With DFT (r2SCAN), we obtain for Vac<sub>N</sub><sup>0</sup> in orthorhombic Zr<sub>2</sub>Re<sub>7</sub>N<sub>14</sub> (No. 40) (N-rich) a ΔE<sub>f</sub> of 0.6 eV.
With DFT (r2SCAN), we obtain for tetragonal Li<sub>2</sub>Mg<sub>3</sub>SnP<sub>4</sub> (No. 121) a V/N of 21 Å3/atom.
Calculations on monoclinic MnAl<sub>7</sub>Nb<sub>8</sub>O<sub>31</sub>F (No. 6) with DFT (r2SCAN) yield a density ρ of 4.34 g/cc, a ΔE vs. competing phases of 28 meV atom⁻¹ and a cohesion energy of 6.55 eV atom⁻¹.
With DFT (r2SCAN), we obtain for He<sub>i</sub> in rhombohedral CaNi<sub>9</sub>Al<sub>9</sub> (No. 160) (remark: in a cell of 57 atoms) a binding energy of an extra helium atom to the host lattice of -0.78 eV and a volume change on inserting one He atom of 3.8 Å3.
With r²SCAN+rVV10, we obtain for Y3AsS3 (Pm-3m) an E<sub>form</sub> of -2.1 eV atom⁻¹.
With G0W0 with spin-orbit coupling, we obtain for orthorhombic Ag<sub>2</sub>HgSI<sub>2</sub> (No. 36) a calculated electronic band gap of 2.5 eV.
Calculations on Al3VO6 (C2/c) with r²SCAN+U yield a density ρ of 3.86 g/cc and a ΔE vs. competing phases of 27 meV atom⁻¹.
Calculations on orthorhombic CrICl (No. 59) with r²SCAN+rVV10 yield a V/N of 29 Å3/atom.
With DFT (r2SCAN), we obtain for ScAl6BC6 (R-3m) a net magnetic moment μ of 0.0 μB per atom.
With DFT (r2SCAN), we obtain for orthorhombic La<sub>3</sub>CBi (No. 62) a modulus of rigidity of 27 GPa and an elastic modulus (E) of 69 GPa.
With hybrid DFT (HSE06), we obtain for tetragonal Be<sub>2</sub>GeSiP<sub>4</sub> (No. 82) a V/N of 17 Å3/atom.
Calculations on Hg4Ge23 (Pm-3n) with DFT (r2SCAN) yield a V/N of 22 Å3/atom.
Calculations on rhombohedral Ag<sub>4</sub>Zn<sub>4</sub>Sn<sub>3</sub>O<sub>12</sub> (No. 160) with DFT (r2SCAN) yield a density ρ of 6.54 g/cc, a ΔE vs. competing phases of 53 meV atom⁻¹ and a cohesion energy of 3.95 eV atom⁻¹.
Calculations on a (001) slab of monoclinic Ge<sub>4</sub>Se<sub>7</sub>F<sub>2</sub> (No. 5) with r²SCAN+rVV10 yield a VBM depth below vacuum (semi-local functional) of 6.59 eV and an electron affinity χ from a semilocal functional of 4.41 eV.
Calculations on a (101) slab of monoclinic LiVO<sub>2</sub>(OH)<sub>2</sub> (No. 5) with r²SCAN+rVV10 yield a surface energy per unit area of 0.3 J/m2.
With DFT (r2SCAN), we obtain for monoclinic La<sub>2</sub>YThN<sub>4</sub> (No. 10) a modulus of rigidity of 85 GPa and an elastic modulus (E) of 215 GPa.
With DFT (r2SCAN), we obtain for the (011) surface of Bi8In2RhIrTa4O28 (P1) (remark: may be polar) a surface energy per unit area of 1.0 J/m2.
With DFT (r2SCAN), we obtain for orthorhombic SrZn<sub>2</sub> (No. 74) a bulk modulus B<sub>0</sub> of 40 GPa.
Calculations on a (201) slab of orthorhombic CaYPt (No. 62) with DFT (r2SCAN) yield a surface energy per unit area of 0.8 J/m2.
Calculations on orthorhombic Pd<sub>4</sub>AgHg<sub>3</sub> (No. 65) with DFT (r2SCAN) yield a V/N of 17 Å3/atom.
Calculations on monoclinic Ir<sub>2</sub>Sb<sub>2</sub>TeS (No. 4) with r²SCAN+rVV10 yield a bulk modulus B<sub>0</sub> of 139 GPa.
Calculations on a (01-1) slab of triclinic Bi<sub>2</sub>O(SeO<sub>3</sub>)(SeO<sub>4</sub>) (No. 2) with r²SCAN+rVV10 yield a VBM depth below vacuum (semi-local functional) of 6.85 eV and an electron affinity χ from a semilocal functional of 3.49 eV.
With DFT (r2SCAN), we obtain for chalcopyrite CuGaS<sub>2</sub> a density ρ of 4.41 g/cc, a ΔE vs. competing phases of -69 meV atom⁻¹ and a cohesion energy of 3.86 eV atom⁻¹. Measurements on it find a density of 4.35 g/cm³ (chalcopyrite).
With hybrid DFT (HSE06), we obtain for chalcopyrite CuInS<sub>2</sub> (No. 122) a calculated electronic band gap of 1.2 eV. In experiments on CuInS2 (I-42d), the band gap is 1.5 eV (chalcopyrite, 298 K).
Calculations on AlNb4N5 (P63/mmc) with DFT (r2SCAN) yield a density ρ of 7.55 g/cc, a ΔE vs. competing phases of 38 meV atom⁻¹, a cohesion energy of 6.68 eV atom⁻¹ and a DOS(E<sub>F</sub>) of 0.03 per eV per atom.
Calculations on MgAs2 (I4122) with r²SCAN+rVV10 yield a bulk modulus B<sub>0</sub> of 44 GPa.
With DFT (r2SCAN), we obtain for Hf5BN3 (R-3m) a modulus of rigidity of 93 GPa and an elastic modulus (E) of 245 GPa.
With HSE06 (on a learned potential's structures, which DFT didn't relax again where its forces were small, with any size correction from that potential's own relaxations, and in HSE06's lattice), we obtain for rhombohedral Na<sub>3</sub>CaY<sub>3</sub>O<sub>7</sub> (No. 146) (ion: Cu, by: interstitial, directions: 1) a copper interstitial migration energy along the most favorable pathway (HSE06) of 0.72 eV.
Calculations on monoclinic CsK<sub>3</sub>Lu<sub>4</sub>Hf<sub>4</sub>O<sub>16</sub> (No. 12) with DFT (r2SCAN) yield a modulus of rigidity of 27 GPa and an elastic modulus (E) of 69 GPa.
With DFT (r2SCAN), we obtain for La₄CuGaAs₂F₂ (No. 194) a density ρ of 6.13 g/cc, a cohesion energy of 5.06 eV atom⁻¹ and a DOS(E<sub>F</sub>) of 0.358 per eV per atom.
Calculations on trigonal Sn(SeO<sub>3</sub>)<sub>2</sub> (No. 147) with r²SCAN+rVV10 yield a bulk modulus B<sub>0</sub> of 32 GPa.
With r²SCAN+rVV10, we obtain for tetragonal ScHfP<sub>2</sub> (No. 141) an E<sub>form</sub> of -1.6 eV atom⁻¹.